Within r²SCAN with HSE06 band edges, interstitial Ge in Sr2GeO4 in Fddd (remark: further charges may be stable) is found to have a (+4/+2) level relative to the valence band maximum of 1.44 eV, a (+4/+2) level's depth below the conduction band minimum of 3.79 eV, a (+2/0) level relative to the valence band maximum of 3.17 eV and a (+2/0) level's depth below the conduction band minimum of 2.07 eV.
Within r²SCAN with HSE06 band edges, As₄Ca₃Ge₂ in P2₁/c is found to have a p-type Fermi-level pinning energy relative to the valence band maximum of -0.49 eV and a depth of the n-type pinning level below E_C of -0.14 eV.